DFT results

With DFT (PBEsol), we obtain for Sn3ZrC4 in P-43m, no. 215 (+1% uniaxial strain along [001]) a mean electron effective mass of 0.39 electron masses.
Calculations on NaKTaNbO6 in R3 with optB86b-vdW yield a mean electron effective mass of 0.57 electron masses.
With PBEsol+D3(BJ), we obtain for Ga5P2As2Sb in Cm (-3% biaxial strain in the (001) plane) a mean electron effective mass of 0.15 electron masses.
Calculations on wurtzite CdS in P63mc (+2.4% biaxial strain in the (11-20) plane) with DFT-LDA yield a mean electron effective mass of 0.11 electron masses. In the lab, unstrained CdS (P63mc) shows an electron mass of 0.2 m_e (300 K).
Calculations on Mo3WTe8 in Imm2, no. 44 (-0.75% uniaxial strain along [001]) with DFT-LDA (remark: doubtful) yield a mean electron effective mass of 0.53 electron masses.
Calculations on Al4P3As in Amm2, no. 38 with AM05 yield a mean electron effective mass of 0.30 electron masses.
With rVV10, we obtain for AlBN2 in P-6m2, no. 187 (at 4 GPa) a mean electron effective mass of 0.60 electron masses.
With DFT (PBE), we obtain for PbGeO2 in Cmc21, no. 36 a mean electron effective mass of 0.40 electron masses.
With GFN1-xTB (tight binding), we obtain for Ge5Si11 in Pm, no. 6 (+1% biaxial strain in the (001) plane) (remark: doubtful) a mean electron effective mass of 0.39 electron masses.
With DFT (PBEsol), we obtain for TiZrBa2O6 in P4/mmm, no. 123 (+1.5% uniaxial strain along [001]) (remark: doubtful) a mean electron effective mass of 0.63 electron masses.
Calculations on NbBiZn2N4 in Pm, no. 6 with DFT (PBE) yield a mean electron effective mass of 0.63 electron masses.
Calculations on PdCs2I6 in I4/mmm, no. 139 (+1% biaxial strain in the (001) plane) with r2SCAN meta-GGA yield a mean electron effective mass of 0.15 electron masses.
Calculations on SnGe3Se2Te2 in Pm, no. 6 with DFT-LDA (remark: doubtful: the gap is so narrow that the bands may be inverted) yield a mean electron effective mass of 0.20 electron masses.
Calculations on TaBiSr2O6 in Pmm2, no. 25 (at 4 GPa) with DFT (PBEsol) yield a mean electron effective mass of 1.32 electron masses.
Calculations on PbSnO3 (lead metastannate) in Pm-3m, no. 221 (on the lattice of PbTiO3) with PW91 yield a mean electron effective mass of 0.31 electron masses.
With mBJ, we obtain for HfZr2Sr3O9 in P4/mmm, no. 123 a mean electron effective mass of 0.62 electron masses.